4H-SiC (P63mc), started as P63mc (form 1); optB88-vdW (remark: doubtful: it includes the strain energy of another functional's geometry); energy of formation: -0.31 eV per atom [experimental value: formation enthalpy -66.6 kJ/mol (4H)]
AuCuSn₂ (Pmma); DFT (PBEsol); energy of formation: -0.12 eV per atom
BaYAu₂O₅ (P4/mmm); MACE-MPA-0 (machine-learned potential); energy of formation: -1.61 eV per atom
Mo₃ReS₆Se₂ (P3m1); rev-vdW-DF2; energy of formation: -0.83 eV per atom
Ag₂In₂Sn (Cm); DFT (LDA) (remark: doubtful: it includes the strain energy of another functional's geometry); energy of formation: 0.05 eV per atom
WRu (Imma); DFT (PBEsol); energy of formation: 0.10 eV per atom
CdCu₄O₅ (I-4m2); rSCAN (remark: doubtful: it includes the strain energy of another functional's geometry); energy of formation: -0.65 eV per atom
InAlO₃ (R3m); AM05; energy of formation: -2.24 eV per atom
MgZn₄S₄Se (R3m); PET-MAD-S 1.6 (machine-learned potential); energy of formation: -1.11 eV per atom
ZrTiInC (P-6m2); LAK (remark: doubtful: it includes the strain energy of another functional's geometry); energy of formation: -0.72 eV per atom
Pb2HfTaO6 (P4/mmm); DFT (PBE); energy of formation: -2.31 eV per atom
Li₂PbSiO₄ (Pmmm); DFT (r2SCAN) (remark: doubtful: it includes the strain energy of another functional's geometry); energy of formation: -1.79 eV per atom
TaNb₅CN₅ (P3m1); DFT (PBEsol); energy of formation: -1.07 eV per atom
TaWC (P3m1); DFT (PBEsol); energy of formation: -0.39 eV per atom
Ba2GaPO6 (Pmm2); WC (remark: doubtful: it includes the strain energy of another functional's geometry); energy of formation: -2.44 eV per atom
rock-salt KCl (Fm-3m); DFT (PBE); energy of formation: -2.00 eV per atom [experimental value: formation enthalpy -436.5 kJ/mol (298 K)]
Pt2PdNiSi4 (Pm); SCAN (remark: doubtful: it includes the strain energy of another functional's geometry); energy of formation: -0.69 eV per atom
Al5P4As (I-4); PET-MAD-S 1.6+D3(BJ) (machine-learned potential); energy of formation: -0.69 eV per atom
AlBN₂ (Cmm2); optB88-vdW; energy of formation: -1.00 eV per atom
RbLaTi2O6 (P4/mmm); WC; energy of formation: -3.11 eV per atom
ordered InAs₀.₅Sb₀.₅ (P-4m2); PET-OMat-S (machine-learned potential); energy of formation: -0.16 eV per atom
ordered AlP₀.₂₅As₀.₇₅ (Amm2); PBEsol+D3(BJ); energy of formation: -0.39 eV per atom
HfSnO4 (R-3m); DFT (PBEsol); energy of formation: -2.58 eV per atom
W2Sn2S7Se (Pm); r2SCAN+D3(BJ); energy of formation: -0.40 eV per atom
CdGePAs (R3m); DFT (r2SCAN); energy of formation: 0.04 eV per atom
SnO2 (Fd-3m); DFT (PBE); energy of formation: -1.21 eV per atom [experimental value: SnO2 (P42/mnm): formation enthalpy -577.6 kJ/mol (298 K)]
InGa₂Al₃Sb₆ (Pm); DFT (PBEsol); energy of formation: -0.10 eV per atom
AlVC₂ (R3m); LAK (remark: doubtful: it includes the strain energy of another functional's geometry); energy of formation: 0.01 eV per atom
SrPbZrSnO₆ (I-4); DFT (PBEsol); energy of formation: -2.47 eV per atom
Pb2TiSnO6 (Amm2); DFT (PBEsol) (remark: doubtful: it includes the strain energy of another functional's geometry); energy of formation: -1.89 eV per atom
Sc₂LuAlO₆ (P-6m2); DFT (r2SCAN); energy of formation: -3.55 eV per atom
AlSb (Pa-3); PET-MAD-S 1.6 (machine-learned potential); energy of formation: -0.13 eV per atom [experimental value: AlSb (cubic, F-43m): formation enthalpy -50.2 kJ/mol (298 K)]